Simulation summary

Within PBE, Ga6InAlSb6As2 (Imm2) (-1.6% [010] uniaxial strain) is found to have a strain-induced change in total energy of 1.615 meV/atom and an axial stress under uniaxial loading (tensile positive) of -1.149 GPa. Within rigid-ion Morse (force field), ZnSiO3 (Imm2) (biaxially strained by +1.2% in the (100) plane) is found to have a strain-induced change in total energy of 2.883 meV/atom and an average in-plane stress (σ_xx + σ_yy)/2 (tensile > 0) of 4.113 GPa. Within SCAN, TiIrGe2 (Pmn21) is found to have a density of electronic states g(E) within roughly 0.2 eV on either side of the Fermi level of 0.563 states/eV per atom. Within LDA, TaC (P-62m) is found to have a C33 of 574.0 GPa and a C44 of 149.4 GPa. Within PBE, tetragonal SnK2Br6 (uniaxially strained by +2% along [100], zero transverse strain) is found to have a mean nearest-neighbor separation of 2.846 Å, a shortest center-to-vertex distance in the K coordination polyhedron of 3.512 Å and a maximum distance from K to its first-shell neighbors of 3.853 Å. Within PBE, ScGaO3 (R3c) (+1.6% [11-20] uniaxial strain) (remark: doubtful) is found to have a directional harmonic mean hole mass ⟨1/m_h*⟩⁻¹ of 2.034 mₑ. Within PET-MAD-S 1.6 (machine-learned potential), NbVHf2N4 (P-6m2) is found to have an E_form of -1.57 eV/atom. PbTiCa2O6 (P4/mmm) was studied in MACE-MPA-0 (machine-learned potential), where its compression modulus equals 146 GPa.